First-principles data

Crystal  Symmetry  Case  Method  RPBE energy relative to the mixture of competing phases [meV/atom]
Ni4Sb3Te5  R3  compare: mixture  RPBE against the same mixture relaxed again  72
Al2Ge2O7  C2/c  compare: mixture  RPBE against the same mixture relaxed again  -27